Calculated properties

ordered MgSe0.25Te0.75 (space group R3m) by M06-2X -> calculated band gap 4.80 eV
Hf1 N4 Nb4 Zr3 (space group I4mm) by r²SCAN -> lowest optical phonon at the zone centre (negative if imaginary) 125.0 cm⁻¹
Ba1 Mg1 N2 Rh2 (space group P4/mmm) by GGA-PBEsol (remark: without LO-TO splitting) -> top optical phonon 839 cm⁻¹
I2 O1 Sr2 (space group Ibam), (100)-plane biaxial strain: +1% by vdW-DF-cx -> calculated smallest direct gap 3.352 eV
HfTaMo2C4 (space group Cmmm) by r²SCAN -> density of states within about 0.2 eV of the Fermi level 0.411 states/eV per atom
C15 NbCr2 (space group Fd-3m) by GGA-PBEsol -> density of states within about 0.2 eV of the Fermi level 1.161 states/eV per atom
Au1 Sc5 (space group C2/m) by r²SCAN -> calculated band gap 0.00 eV
Al1 Cu1 Ni1 Ti1 (space group F-43m), (001)-plane biaxial strain: +1% by HSE -> lowest optical phonon at the zone centre (negative if imaginary) 127.6 cm⁻¹
As2 Ga4 In1 P3 (space group R3m), P = 1.5 GPa by HSE -> volume 22.0 Å³ per atom
I1 Mg1 O6 Tl1 (space group P312), P = 4 GPa by DFT-LDA -> volume 11.5 Å³ per atom
In1 V2 (space group I4/mmm), lattice parameters set to V2Al values by GGA-PBEsol -> density of states within about 0.2 eV of the Fermi level 0.698 states/eV per atom, mean Fermi velocity 3.394 10⁵ m/s
Sr2Ag (space group I4/mmm) by r2SCAN+D4 -> mean Fermi velocity 4.298 10⁵ m/s
Ag2 Au1 Sn2 (space group P3m1) by GGA-PBEsol (remark: without LO-TO splitting) -> top optical phonon 154 cm⁻¹
Ge6 Ta1 V2 (space group C222) by PBEsol+DMFT -> largest lasting moment of a d shell in the paramagnet 0.310 μB, largest instantaneous moment of a d shell 1.917 μB, mass enhancement of the quasiparticles 1.236
F3 Mg3 N1 (space group Pm-3m) by r²SCAN -> shear modulus (Hill average) 94.63 GPa, Young's modulus (Hill average) 226.0 GPa, elastic constant C11 244.2 GPa, elastic constant C12 62.64 GPa, elastic constant C44 97.27 GPa
Ca1 Ga3 Mg1 (space group I-4m2), lattice parameters set to CaZnGa3 values by HSE12 -> lowest optical phonon at the zone centre (negative if imaginary) 99.05 cm⁻¹
Al8 Ti3 Y1 (space group R3m) by MACE-MPA-0 (machine-learned potential) -> shear modulus (Hill average) 71.68 GPa, Young's modulus (Hill average) 178.7 GPa, elastic constant C11 211.6 GPa, elastic constant C12 70.49 GPa, elastic constant C13 69.51 GPa, elastic constant C33 216.6 GPa
B11 TiAu (space group P4/nmm) by DFT-LDA -> energy of formation -0.50 eV per atom
ordered Si0.5Ge0.25Sn0.25 (space group Cm), [010] axis strained uniaxially by -1.5% by r²SCAN -> longest distance from Si to its first shell of neighbours 2.577 Å, mean transverse strain 0.288 %
CsRbPb2STe2 (space group Cm), +1.8% shear strain between [001] and [010] by r2SCANh -> calculated band gap 1.52 eV
Ni4 O8 Si1 Sn1 (space group F-43m) by r²SCAN -> mean electron mass 0.35 electron masses
Cs4Cu2AuAg (space group Pmm2) by MACE-MPA-0 (machine-learned potential) -> volume 43.1 Å³ per atom
bcc Ta, (111)-plane biaxial strain: -1.5% by GGA-PBEsol -> resistivity at 300 K 12.5 μΩ cm [measured: unstrained Ta (Im-3m): resistivity = 13 μΩ cm (293 K)]
Ag10InSn (space group C2/m) by r²SCAN -> density 10.01 g/cm³, mean distance from Sn to its 12 nearest neighbours 2.966 Å, mean distance from In to its 12 nearest neighbours 2.960 Å